Computed values

AgRuF6 in No. 132 | r2SCAN | net spin moment 0.00 Bohr magnetons per atom
MoReAl2 in No. 99 | PBE | net spin moment 0.00 Bohr magnetons per atom
Tm3YO6 in No. 146 | PBE (remark: 4f moments left out) | net spin moment 0.00 Bohr magnetons per atom
ordered Rb0.5K0.5BF4 in No. 166 | r2SCAN | net spin moment 0.00 Bohr magnetons per atom
GdCdTl in No. 186 | r2SCAN | net spin moment 0.00 Bohr magnetons per atom
FeOCl-type ZrNBr | r²SCAN+D4 | net spin moment 0.00 Bohr magnetons per atom
Bi2Se2S in No. 62 | r²SCAN+D4 | net spin moment 0.00 Bohr magnetons per atom
Ni3Bi2S2 in No. 22 | r2SCAN | net spin moment 0.00 Bohr magnetons per atom
LiCuFeF6 in No. 102 | PBEsol | net spin moment 0.44 Bohr magnetons per atom
L12 Mg3In in Pm-3m | r2SCAN | net spin moment 0.00 Bohr magnetons per atom
HeCs2SiF6 in Fm-3m | r²SCAN0 | net spin moment 0.00 Bohr magnetons per atom
ilmenite-type MgGeO3 in No. 148 | r2SCAN | net spin moment 0.00 Bohr magnetons per atom
Pr2Co13B4 in No. 187 | PBE (remark: 4f moments left out) | net spin moment 0.61 Bohr magnetons per atom
Na3ScF6 in P21/c | HSE06 | net spin moment 0.00 Bohr magnetons per atom
LuCoRuSn in No. 216 | r2SCAN | net spin moment 0.00 Bohr magnetons per atom
Cs2KScF6 in No. 225 | r²SCAN0 | net spin moment 0.00 Bohr magnetons per atom
Na3RuO4 in No. 13 | r2SCAN | net spin moment 0.00 Bohr magnetons per atom
SrIn2P2 in No. 166 | r2SCAN | net spin moment 0.00 Bohr magnetons per atom
Cr3PtN in No. 221 | PBEsol | net spin moment 0.18 Bohr magnetons per atom
Li2EuSn in No. 225 | r²SCAN+rVV10 | net spin moment 1.75 Bohr magnetons per atom
Pb2MgWO6 in No. 8 | r²SCAN+rVV10 | net spin moment 0.00 Bohr magnetons per atom
BaTa2O6 in No. 162 | PBE0 | net spin moment 0.00 Bohr magnetons per atom
K4Na2Os2O11 in P4mm | r2SCAN | net spin moment 0.00 Bohr magnetons per atom
Zr3O in No. 167 | r2SCAN | net spin moment 0.00 Bohr magnetons per atom
NiO(OH) in Pmn21 | r²SCAN+rVV10 | net spin moment 0.25 Bohr magnetons per atom
FeCo2H2 in No. 194 | PBE | net spin moment 0.99 Bohr magnetons per atom
ordered Mg0.5Hg1.5In in No. 187 | r2SCAN | net spin moment 0.00 Bohr magnetons per atom
EuGaF5 in No. 4 | r²SCAN+rVV10 (remark: the magnetic order is undecided) | net spin moment 1.00 Bohr magnetons per atom
U3Pt4Ge4 in No. 71 | r2SCAN | net spin moment 0.00 Bohr magnetons per atom
ordered Hf0.5Zr0.5CuP in No. 164 | r2SCAN | net spin moment 0.00 Bohr magnetons per atom
Th3Ni3Bi4 in I-43d | r2SCAN | net spin moment 0.00 Bohr magnetons per atom
WN in No. 166 | PBE | net spin moment 0.00 Bohr magnetons per atom